Calculations on SnGeS4 (I-4, no. 82) ((1+1) SL) with MACE-MPA-0 (machine-learned potential) yield a G_Hill of 11.03 GPa, an isotropic Young's modulus in the Voigt–Reuss–Hill (VRH) scheme of 27.38 GPa, an ω_max(Γ) of the simulation cell of 352.8 1/cm, a Poisson's ratio from the Hill-averaged bulk and shear moduli of 0.241, a longitudinal wave velocity of the polycrystalline aggregate of 3.158 km s⁻¹ and a polycrystalline transverse sound velocity of 1.845 km s⁻¹.